Computed values

According to MS1, MnFe2Pb3 (Cmmm) has a magnetic moment of 1.46 μB/atom.

At the r2SCAN+rVV10 level, BaBiNiO6 (P312) (constrained to the BaPtBiO6 lattice) shows a magnetic moment of 0.11 μB/atom.